aqueous conversion of [Pb(C3H4N2)(OH)(H2O)2]⁺ (distorted seesaw, singlet, ligand bound by 1 ring N, protonated at ring N) to [Pb(C3H4N2)(OH)(H2O)]⁺ (trigonal pyramidal, singlet, ligand bound by 1 ring N, protonated at ring N), balanced by liquid water; ligand, in any protonation state: pyrazole / ωB97M-V/SMD//B3LYP-D4 with no outer waters (remark: not checked against measurements) / standard Gibbs energy change at 25 °C: -3.7 kJ/mol